DFT results

crystal	system	method	remark	¹⁷O quadrupolar coupling constant C_Q [MHz]	electric field gradient asymmetry parameter
amorphous In-Ga mixed oxide with a molar In-to-Ga ratio of 1:2	O atom (bonded to 3 Ga; 3.46 Å from the defect) at interstitial H (charge +1; as a hydroxyl; nearest metals Ga at 2.3 Å, In at 2.7 Å, Ga at 3.1 Å, In at 3.3 Å and Ga at 3.3 Å)	r²SCAN	such values missed their lab check; a learned potential made the glass	5.29	0.54